{"formula": "mercury protactinium fluoride (Hg2PaF7)", "sg": "Cc", "xc": "r²SCAN+rVV10", "nearest neighbours (Pa–F) [Å]": 2.10, "nearest neighbours (Hg–F) [Å]": 2.16}
{"formula": "intermetallic NiPt3Cu4", "sg": "Immm", "xc": "r2SCAN meta-GGA", "nearest neighbours (Cu–Cu) [Å]": 2.55, "nearest neighbours (Pt–Cu) [Å]": 2.57, "nearest neighbours (Ni–Pt) [Å]": 2.63}
{"formula": "VPtAl2", "sg": "P4/mmm", "xc": "r2SCAN meta-GGA", "nearest neighbours (Pt–Al) [Å]": 2.68, "nearest neighbours (V–Al) [Å]": 2.68}
{"formula": "Ga3I2Br", "sg": "Cmcm", "xc": "r²SCAN+rVV10", "nearest neighbours (Ga–Ga) [Å]": 2.44, "nearest neighbours (Ga–Br) [Å]": 2.58, "nearest neighbours (Ga–I) [Å]": 2.71}
{"formula": "C22H18", "sg": "P-1", "xc": "r²SCAN+rVV10", "nearest neighbours (C–H) [Å]": 1.08, "nearest neighbours (C–C) [Å]": 1.34}
{"formula": "NiRh2Te4", "sg": "C2/m", "xc": "r2SCAN meta-GGA", "nearest neighbours (Rh–Te) [Å]": 2.63, "nearest neighbours (Ni–Te) [Å]": 2.68}
{"formula": "potassium thallium silver bromide (KTlAgBr5)", "sg": "C2/c", "xc": "r²SCAN+rVV10", "nearest neighbours (Ag–Br) [Å]": 2.59, "nearest neighbours (Tl–Br) [Å]": 2.60, "nearest neighbours (K–Br) [Å]": 3.22}
{"formula": "intermetallic Ti3FeIr2", "sg": "P4/mmm", "xc": "r2SCAN meta-GGA", "nearest neighbours (Ti–Fe) [Å]": 2.58, "nearest neighbours (Ti–Ir) [Å]": 2.68}
{"formula": "CaAg10In2", "sg": "Fmmm", "xc": "r2SCAN meta-GGA", "nearest neighbours (Ag–Ag) [Å]": 2.76, "nearest neighbours (In–In) [Å]": 2.80, "nearest neighbours (Ca–Ag) [Å]": 3.38}
{"formula": "intermetallic CaPd12Sn3", "sg": "P4/mmm", "xc": "r2SCAN meta-GGA", "nearest neighbours (Pd–Sn) [Å]": 2.78, "nearest neighbours (Pd–Pd) [Å]": 2.80, "nearest neighbours (Ca–Pd) [Å]": 2.85}
{"formula": "S2Cl2", "sg": "Fdd2", "xc": "r²SCAN+rVV10", "nearest neighbours (S–S) [Å]": 1.93, "nearest neighbours (S–Cl) [Å]": 2.10}
{"formula": "Ca3Ga2Sb4", "sg": "Pnnm", "xc": "r²SCAN+rVV10", "nearest neighbours (Ga–Sb) [Å]": 2.66, "nearest neighbours (Ca–Sb) [Å]": 3.07}
{"formula": "KNbOBr2Cl2", "sg": "C2", "xc": "r²SCAN+rVV10", "nearest neighbours (Nb–O) [Å]": 1.76, "nearest neighbours (Nb–Cl) [Å]": 2.39, "nearest neighbours (Nb–Br) [Å]": 2.55, "nearest neighbours (K–Cl) [Å]": 3.21}
{"formula": "cesium lanthanum cerium selenide (Cs2La2CeSe6)", "sg": "C2/m", "xc": "r²SCAN+rVV10", "nearest neighbours (Ce–Se) [Å]": 2.86, "nearest neighbours (La–Se) [Å]": 3.01, "nearest neighbours (Cs–Se) [Å]": 3.62}
{"formula": "intermetallic Tb3Ga2", "sg": "I4/mcm", "xc": "r2SCAN meta-GGA", "nearest neighbours (Ga–Ga) [Å]": 2.77, "nearest neighbours (Tb–Ga) [Å]": 2.92}
{"formula": "Rb2Tl2PoO6", "sg": "C2/m", "xc": "r2SCAN meta-GGA", "nearest neighbours (Po–O) [Å]": 2.27, "nearest neighbours (Tl–O) [Å]": 2.29, "nearest neighbours (Rb–O) [Å]": 2.90}
{"formula": "C11H11N5O5", "sg": "P-1", "xc": "r²SCAN+rVV10", "nearest neighbours (C–C) [Å]": 1.38}
{"formula": "InPS4", "sg": "I-4", "xc": "r2SCAN meta-GGA", "nearest neighbours (P–S) [Å]": 2.05, "nearest neighbours (In–S) [Å]": 2.50}
{"formula": "intermetallic Y4Rh2Ag", "sg": "R-3m", "xc": "r2SCAN meta-GGA", "nearest neighbours (Y–Rh) [Å]": 2.91, "nearest neighbours (Y–Ag) [Å]": 3.03}
{"formula": "intermetallic Pd3Pt4In2", "sg": "C2/m", "xc": "r2SCAN meta-GGA", "nearest neighbours (Pt–Pt) [Å]": 2.77, "nearest neighbours (Pd–In) [Å]": 2.78, "nearest neighbours (Pd–Pt) [Å]": 2.81, "nearest neighbours (Pt–In) [Å]": 2.81}
{"formula": "Sr2Pd5Ga5", "sg": "Pmmm", "xc": "r2SCAN meta-GGA", "nearest neighbours (Pd–Ga) [Å]": 2.56, "nearest neighbours (Sr–Pd) [Å]": 3.02}
{"formula": "scandium iron nickel carbide (ScFe2NiC)", "sg": "P4/mmm", "xc": "r2SCAN meta-GGA", "nearest neighbours (Ni–C) [Å]": 1.94, "nearest neighbours (Fe–C) [Å]": 1.95, "nearest neighbours (Sc–Fe) [Å]": 2.75}
{"formula": "yttrium chromium oxide (YCrO4)", "sg": "P21/c", "xc": "r²SCAN+U", "nearest neighbours (Cr–O) [Å]": 1.68, "nearest neighbours (Y–O) [Å]": 2.35}
{"formula": "intermetallic Hf2In4Ga", "sg": "P4/mbm", "xc": "r2SCAN meta-GGA", "nearest neighbours (Hf–Ga) [Å]": 2.86, "nearest neighbours (In–Ga) [Å]": 3.01}